Simulation summary

r2SCAN+rVV10 predicts that Tl5YTe4 (C2/m) has an enthalpy of formation of -0.7 eV/atom.
r2SCAN+rVV10 predicts that Cs3Ce2ScS6 (C2/m) has an enthalpy of formation of -2.1 eV/atom.
r2SCAN+U gives SrGeMoO5 (C2/c) an enthalpy of formation of -2.4 eV/atom.
r2SCAN+rVV10 predicts that Cs5Au2HCl (Cmcm) has an enthalpy of formation of -0.7 eV/atom.